SeTeW (space group P63mc), -1.5% equibiaxial strain in (0001); optB88-vdW; strain energy: 6.148 meV per atom; mean biaxial stress (tension positive): -2.828 GPa